Calculated properties

Task: estimate the HSE06 ΔSCF on r²SCAN geometries result for an In atom (with a share of the trapped electrons; neighbours O at 2.11, 2.13, 2.16 and 2.30 Å; nearest metal In at 2.77 Å; 2.87 Å from the defect) at interstitial H (charge -1; as a hydroxyl; nearest metals Ga at 2.4 Å, Ga at 2.4 Å, Ga at 2.5 Å, Ga at 2.7 Å and In at 2.9 Å) in amorphous In-Ga oxide (In:Ga = 1:2) (remark: not checked against measurements; a learned potential made the glass; metals trap two of the electrons, and in HSE06 such forms are almost never as stable as charge +1; includes a lasting rearrangement of the glass; without the cell's charged background, about 0.2 eV higher per unit of positive charge).
Answer: indium 3d core-level binding energy minus its mean value in the film without defects -0.30 eV

Q: What does LAK ΔSCF on r²SCAN geometries give for an In atom (with a share of the trapped electrons; neighbours O at 2.18, 2.18, 2.19 and 2.37 Å; nearest metal Ga at 2.68 Å; 1.85 Å from the defect) at an O vacancy holding one H (charge -1; as H on metal; the missing O was bonded to 1 In, 2 Ga and 1 Zn; nearest metals Ga at 1.8 Å, In at 1.9 Å, Ga at 2.3 Å, Zn at 2.3 Å and Ga at 3.5 Å) in In-Ga-Zn oxide (amorphous, 3:2:1 metal atomic ratio) (remark: not checked against measurements; a learned potential made the glass; metals trap two of the electrons, and in HSE06 such forms are almost never as stable as charge +1; without the cell's charged background, about 0.2 eV higher per unit of positive charge)?
A: The indium 3d core-level binding energy minus its mean value in the film without defects is -0.12 eV.

Q: What does r²SCAN ΔSCF give for a Ti substitutional on In in zinc blende InP (charge +1, atom: In with 4 P at 2.55 to 2.61 Å, 4.2 Å from the defect) (remark: such values missed their lab check, which had only other elements; one k-point can split like atoms by about 0.3 eV)?
A: The In 3d BE shift vs. pristine crystal is 0.27 eV, the initial-state component of the indium 3d XPS chemical shift, referenced to the defect-free host is 0.29 eV and the core-hole screening component of the indium 3d XPS chemical shift vs. the defect-free crystal is -0.02 eV.